DFT results

KTl₂AsO₄ (#121) / DFT-LDA (remark: doubtful: the cell is unstable against strain in DFT) / elastic constant C11: 82.22 GPa / elastic constant C12: 48.71 GPa / elastic constant C13: 26.58 GPa / elastic constant C33: 62.42 GPa / elastic constant C44: 0.87 GPa
Ti (#225) / PET-OMAD-S (machine-learned potential) / elastic constant C11: 87.36 GPa / elastic constant C12: 103.5 GPa / elastic constant C44: 50.32 GPa
Au (Im-3m) / PET-OMAD-S (machine-learned potential) / elastic constant C11: 155.9 GPa / elastic constant C12: 169.2 GPa / elastic constant C44: 57.31 GPa
CuBiAsCl (#156) / PET-MAD-S 1.6+D3(BJ) (machine-learned potential) / elastic constant C11: 61.32 GPa / elastic constant C12: 24.12 GPa / elastic constant C13: 7.43 GPa / elastic constant C33: 37.60 GPa / elastic constant C44: -9.69 GPa
Li₂PtCd (#216), on the lattice of Li2PtGa / PET-OMAD-S (machine-learned potential) / elastic constant C11: 141.2 GPa / elastic constant C12: 145.9 GPa / elastic constant C44: 40.89 GPa
Zn₃In₂Te₆ (#156) / PBEsol+D4 (remark: doubtful) / elastic constant C11: 15.32 GPa / elastic constant C12: 87.10 GPa / elastic constant C13: 30.71 GPa / elastic constant C33: 79.14 GPa / elastic constant C44: 9.55 GPa
ScInGe (#216), on the lattice of ScAuGe / PET-MAD-S 1.6 (machine-learned potential) / elastic constant C11: 57.74 GPa / elastic constant C12: 139.6 GPa / elastic constant C44: -43.26 GPa
FePtPd₂ (#225) / MACE-MPA-0 (machine-learned potential) / elastic constant C11: 142.8 GPa / elastic constant C12: 207.4 GPa / elastic constant C44: 93.89 GPa
Ba₂OTe (#166) / SevenNet-0 (machine-learned potential) / elastic constant C11: 46.50 GPa / elastic constant C12: 60.98 GPa / elastic constant C13: 38.32 GPa / elastic constant C33: 85.92 GPa / elastic constant C44: 14.37 GPa
NiPtAgAl (P4mm) / SevenNet-l3i5 (machine-learned potential) (remark: doubtful: it relaxed to a cell whose proportions differ from the given one's by over 8%) / elastic constant C11: 150.1 GPa / elastic constant C12: 152.2 GPa / elastic constant C13: 147.0 GPa / elastic constant C33: 159.4 GPa / elastic constant C44: 61.33 GPa
SrMn4O8 (R-3m) / SevenNet-l3i5 (machine-learned potential) / elastic constant C11: 122.6 GPa / elastic constant C12: 135.3 GPa / elastic constant C13: 37.92 GPa / elastic constant C33: 109.8 GPa / elastic constant C44: 15.96 GPa
HfGeO₄ (#115) / MACE-MPA-0 (machine-learned potential) (remark: doubtful: the cell is unstable against strain in DFT) / elastic constant C11: 271.6 GPa / elastic constant C12: 268.9 GPa / elastic constant C13: 64.07 GPa / elastic constant C33: 162.6 GPa / elastic constant C44: -293.6 GPa
AgIn₂Ge₂ (#141) / PET-OMAD-S (machine-learned potential) / elastic constant C11: 58.67 GPa / elastic constant C12: 60.99 GPa / elastic constant C13: 59.14 GPa / elastic constant C33: 61.41 GPa / elastic constant C44: -101.7 GPa
HfZr2SnS8 (I-4) / MACE-MPA-0 (machine-learned potential) / elastic constant C11: 141.8 GPa / elastic constant C12: 79.96 GPa / elastic constant C13: 62.30 GPa / elastic constant C33: 149.1 GPa / elastic constant C44: -3.47 GPa
In2AlN2As (P3m1) / PBE+D3 (remark: doubtful: the cell is unstable against strain in DFT) / elastic constant C11: 143.6 GPa / elastic constant C12: 64.06 GPa / elastic constant C13: 14.36 GPa / elastic constant C33: 63.98 GPa / elastic constant C44: -29.16 GPa
NdFeAuSi₃ (#187) / MACE-MPA-0 (machine-learned potential) / elastic constant C11: 105.7 GPa / elastic constant C12: 145.5 GPa / elastic constant C13: 80.76 GPa / elastic constant C33: 221.5 GPa / elastic constant C44: 16.69 GPa